Meep, on r²SCAN gives intermetallic Au₃Sn (I4/mmm, tetragonal) a wire grid polariser extinction ratio (ER) at 193 nm of 15.2 dB and a transmittance of the wire-grid polarizer at 193 nm of 26 %.
Meep, on r²SCAN gives Bi₁₀Te₃ (bismuth telluride) (R-3m, rhombohedral) a wire grid polariser extinction ratio (ER) at 193 nm of 7.4 dB and a transmittance of the wire-grid polarizer at 193 nm of 20 %.